Computed values

non-crystalline InGaZnO₄, Ga atom (bonded to 4 O; 3.00 Å from the defect) at interstitial H (charge +1; as a hydroxyl; nearest metals Ga at 2.4 Å, Zn at 2.5 Å, Zn at 2.7 Å, Zn at 2.8 Å and Ga at 3.0 Å) | LAK on r2SCAN geometries (remark: such values missed their lab check; a learned potential made the glass) | quadrupole interaction constant C_Q of the ⁷¹Ga nucleus: 22.3 MHz